zirconium dioxide (C2/m, #12) by r2SCAN → formation energy -3.6 eV/atom [expt.: ZrO2 (monoclinic, P21/c): formation enthalpy -1094.3 kJ/mol (298 K)]
Zn2Ag2Mg3P4 (P-3m1, #164) by r2SCAN → colour CIELAB (L*) 71, colour CIELAB (a*) -1, colour CIELAB (b*) -5, colour CIELAB (C*) 5
Sn2Ga2Ba (I4/mmm, #139) by r2SCAN → states at Fermi level with spin-orbit coupling 0.34 per eV per atom
ZrYB4 (P6/mmm, #191) by r2SCAN (remark: metallic, and in good metals electrons carry most of the heat) → electronic thermal conductivity by Wiedemann Franz at 300 K 80 W/(m K), bulk over shear modulus 1.00, longitudinal sound speed 9.21 km/s, transverse sound speed 6.02 km/s, mean sound speed 6.60 km/s, Debye temperature 880 K, minimum lattice thermal conductivity 2.4 W/(m K)
CsMgAsO4 (R-3) by r2SCAN → shear modulus 25.9 GPa, Young's modulus 66.2 GPa, Poisson ratio 0.28, density 4.20 g/cm³, hydrostatic bulk modulus 45.6 GPa, universal anisotropy index 1.3
aluminium phosphide (P42/mnm, #136) by r2SCAN → electron effective mass 0.39 m_e
MoRb2I2Cl4 (I4/mmm, #139) by r²SCAN+U+rVV10 → hole mass (in the ab plane) 3.4 m_e, hole mass (along c) 1.3 m_e
InPbI2Cl (Cmcm, #63) by r²SCAN+rVV10 → quadrupole coupling size (Cl) 8.99 MHz, highest NQR line (Cl) 4.64 MHz